Computed values

r2SCAN+rVV10 predicts that NbW3Te6Se2 (No. 25) has a resistivity times mean free path along worst axis of 359 ×10⁻¹⁶ Ω m².
r²SCAN predicts that Ba2RhAu3In4 (No. 115) has a resistivity times mean free path along worst axis of 40.5 ×10⁻¹⁶ Ω m².
r²SCAN predicts that LaIr2GaP (P4/nmm) has a resistivity times mean free path along worst axis of 19.1 ×10⁻¹⁶ Ω m².
r²SCAN predicts that YFe4B (No. 191) has a resistivity times mean free path along worst axis of 24.6 ×10⁻¹⁶ Ω m² and a spin polarisation of current of 54 %.